Formula	Symmetry	Case	Functional	Formation energy per atom [eV atom⁻¹]
LiVO₂	P-6m2	no spin	r2SCAN meta-GGA	-2.5